* pristine W(110), Cl atom (bonded to 3 W of the surface) of the adsorbed product of the step BCl3 → BCl2* + Cl*, adsorption density 0.88 nm⁻²: PBEsol ΔSCF on r2SCAN+rVV10 geometries (remark: not checked against measurements; the product may have lower forms) BE(Cl 2p3/2) + Φ(adsorbate-free surface) − BE(Cl 2p3/2, Cl bonded to B in BCl<sub>3</sub> gas) -2.24 eV
* adsorbate-free Ge(100) with buckled Ge-Ge dimers in a p(2×2) arrangement, Cl atom (bonded to Ta, and to Ge of the surface) of intact adsorbed TaCl5, adsorption density 0.78 nm⁻²: r2SCAN ΔSCF on r2SCAN+rVV10 geometries (remark: not checked against measurements) Cl 2p3/2 core-electron binding-energy shift relative to molecular TaCl<sub>5</sub> in the gas phase, Cl bound to Ta, mean over 5 atoms -2.30 eV, initial-state effect on the chlorine 2p3/2 binding-energy shift with respect to Cl bound to Ta in gas-phase TaCl<sub>5</sub>, an average over 5 such atoms -0.27 eV, core-hole screening (final-state) term of the Cl 2p3/2 shift relative to Cl bonded to Ta in gaseous TaCl<sub>5</sub>, a 5-atom average -2.03 eV
* amorphous HfO<sub>2</sub> with a surface OH density of 6.7 nm⁻², Cl atom (in Cl3Ge; bonded to Ge; one of 3 alike) of reacted GeCl4 (split into Cl3Ge (on O) and Cl (on Hf)), adsorption density 0.84 nm⁻²: r2SCAN ΔSCF on r2SCAN+rVV10 geometries (remark: not checked against measurements; one small patch, and a learned potential made the glass; other products may be lower) ΔBE(Cl 2p3/2) vs. Cl bonded to Ge in GeCl<sub>4</sub>(g) -1.85 eV, Cl 2p3/2 BE shift, initial-state part (reference: Cl bonded to Ge in gas-phase GeCl<sub>4</sub>) -0.98 eV, final-state term of ΔBE(Cl 2p3/2) vs. gas-phase GeCl<sub>4</sub> (reference Cl bonded to Ge) -0.87 eV
* clean (111)-oriented Cu<sub>2</sub>O surface, Cl atom (bonded to Cu of the surface) of reacted SiHCl3 (split into Cl2HSi (on Cu and O) and Cl (on Cu)), adsorption density 0.81 nm⁻²: r2SCAN ΔSCF on r2SCAN+rVV10 geometries (remark: not checked against measurements; another termination may be more stable; the surface is metastable, as it has a lower form; includes a rearrangement of the slab; other products may be lower) ΔBE(Cl 2p3/2) vs. Cl bonded to Si in SiHCl<sub>3</sub>(g) -3.47 eV, Cl 2p3/2 BE shift, initial-state part (reference: Cl bonded to Si in gas-phase SiHCl<sub>3</sub>) -1.09 eV, final-state term of ΔBE(Cl 2p3/2) vs. gas-phase SiHCl<sub>3</sub> (reference Cl bonded to Si) -2.38 eV
* AlN(0001) with 75% F coverage relative to the top-layer Al sites, Cl atom (bonded to Si, and to Al of the surface) of intact adsorbed SiMe3Cl, adsorption density 1.00 nm⁻²: PBEsol ΔSCF on r2SCAN+rVV10 geometries (remark: not checked against measurements; the slab has an unscreened polarization field; at best metastable, as a reacted form is lower; a bond of the surface opens) Cl 2p3/2 binding energy minus that of Cl bonded to Si in gaseous SiMe3Cl 1.27 eV
* pristine Pd(111), Cl atom (in ClSi; bonded to Si) of reacted Si2Cl6 (split into Cl3Si (on Pd), 2 × Cl (on Pd) and ClSi (on Pd)), adsorption density 0.95 nm⁻²: r2SCAN ΔSCF on r2SCAN+rVV10 geometries (remark: not checked against measurements; other products may be lower) BE(Cl 2p3/2) + Φ(adsorbate-free surface) − BE(Cl 2p3/2, Cl bonded to Si in Si<sub>2</sub>Cl<sub>6</sub> gas) -2.10 eV, Cl 2p3/2 BE shift, initial-state part (adsorbate-free surface WF added, reference: Cl bonded to Si in gas-phase Si<sub>2</sub>Cl<sub>6</sub>) 0.22 eV, Cl 2p3/2 BE shift due to final-state effects, referenced to Cl bound to Si in Si<sub>2</sub>Cl<sub>6</sub> vapor (WF of the adsorbate-free surface added to the BE) -2.32 eV
* clean (10-10)-oriented GaN surface, Cl atom (bonded to Al, and to Ga of the surface) of intact adsorbed AlMe2Cl, adsorption density 1.01 nm⁻²: r2SCAN ΔSCF on r2SCAN+rVV10 geometries (remark: not checked against measurements; at best metastable, as a reacted form is lower) Cl 2p3/2 core-electron binding-energy shift relative to molecular dimethylaluminium chloride in the gas phase, Cl bound to Al -0.97 eV, initial-state part of the Cl 2p3/2 shift (relative to Cl bonded to Al in gaseous AlMe2Cl) 0.85 eV, final-state (screening) part of the Cl 2p3/2 shift (relative to Cl bonded to Al in gaseous AlMe2Cl) -1.82 eV
* (2×2)-O_fcc/Ir(111) at θ_O = 0.25, Cl atom (in Cl3MoO; bonded to Mo; one of 2 alike) of reacted MoOCl4 (split into Cl3MoO (on Ir and O) and Cl (on Ir)), adsorption density 0.98 nm⁻²: PBEsol ΔSCF on r2SCAN+rVV10 geometries (remark: not checked against measurements; other products may be lower) BE(Cl 2p3/2) + Φ(adsorbate-free surface) − BE(Cl 2p3/2, Cl bonded to Mo in MoOCl<sub>4</sub> gas) -2.16 eV
* CoSi<sub>2</sub>(111) (bare, Si-Co-Si termination), Cl atom (in Cl3Ta; bonded to Ta, and to Co and Si of the surface) of reacted TaCl5 (split into Cl3Ta (on Co and Si), Cl (on Si) and Cl (on Co and Si)), adsorption density 0.91 nm⁻²: r2SCAN ΔSCF on r2SCAN+rVV10 geometries (remark: not checked against measurements; other products may be lower) ΔE<sub>B</sub>(Cl 2p3/2) + Φ(adsorbate-free surface), relative to the average over 5 Cl bonded to Ta in gaseous TaCl<sub>5</sub> -1.31 eV, initial-state part of the Cl 2p3/2 shift (relative to Cl bonded to Ta in gaseous TaCl5, a mean over 5 such atoms, after adding the adsorbate-free surface's work function) 1.33 eV, final-state (screening) part of the Cl 2p3/2 shift (relative to Cl bonded to Ta in gaseous TaCl5, a mean over 5 such atoms, after adding the adsorbate-free surface's work function) -2.64 eV
* clean (110)-oriented RuAl surface, Cl atom (bonded to Nb) of intact adsorbed NbCl5, adsorption density 1.00 nm⁻²: PBEsol ΔSCF on r2SCAN+rVV10 geometries (remark: not checked against measurements; at best metastable, as a reacted form is lower; a charge-transfer final state, so the main line may lie higher) ΔE<sub>B</sub>(Cl 2p3/2) + Φ(adsorbate-free surface), relative to the average over 5 Cl bonded to Nb in gaseous NbCl<sub>5</sub> -3.61 eV
* pristine Ta(110), Cl atom (bonded to 3 Ta of the surface) of reacted AlMe2Cl (split into C2H5Al (on Ta), H (on Ta) and Cl (on Ta)), adsorption density 0.81 nm⁻²: RPBE ΔSCF on r2SCAN+rVV10 geometries (remark: not checked against measurements; other products may be lower) core-level Cl 2p3/2 binding-energy shift (relative to Cl bonded to Al in gaseous AlMe2Cl, after adding the adsorbate-free surface's work function) -0.87 eV
* Si(100)-(2×1):H with H–Si–Si–H dimers, Cl atom (in Cl2OV; bonded to V; one of 2 alike) of the adsorbed product of the step Si-H* + VOCl3 → Si-VOCl2* + HCl, adsorption density 0.85 nm⁻²: HSE06 ΔSCF on r2SCAN+rVV10 geometries (remark: not checked against measurements; the product may have lower forms; less sure, as electrons probably drifted into a level that the hole pulls down) ΔBE(Cl 2p3/2) vs. Cl bonded to V in VOCl<sub>3</sub>(g) -2.53 eV